Calculated properties

At the r2SCAN+rVV10, corrected for spin-orbit coupling level, Ba₆SbB₃S₁₂ (P2₁/c) shows a calculated minimum vertical gap between the valence and conduction bands of 2.80 eV.
According to G₀W₀@r2SCAN, plus r2SCAN's shift by spin-orbit coupling, Na₂ZnGe₂S₆ (Cc) (structure from r2SCAN relaxation) has a calculated minimum vertical gap between the valence and conduction bands of 4.18 eV. Experimentally, Na2ZnGe2S6 (Cc) has a band gap of 3.25 eV.
At the B3LYP level, In₄(P₂S₆)₃ (P2₁/c) (structure from r2SCAN with the rVV10 vdW correction) (remark: it relaxed far from the starting structure) shows a calculated minimum vertical gap between the valence and conduction bands of 2.90 eV.
At the PBEsol-1/2 level, ordered GaSn₀.₅Ge₀.₅S₃ (Fdd2) (structure from r2SCAN with the rVV10 vdW correction) shows a calculated minimum vertical gap between the valence and conduction bands of 1.88 eV.